Ge1 Ni3 Si2, (001) slab, about 8 Å thick ({101} on the underlying tetragonal axes) by hybrid DFT (HSE06) -> electronic DOS in a window of about ±0.2 eV centered on the Fermi energy 0.310 states/eV per atom
(100) monoclinic ordered In2S1.5Se1.5 surface (space group No. 5), 14.7 Å film by DFT (r2SCAN) -> ionisation energy 6.15 eV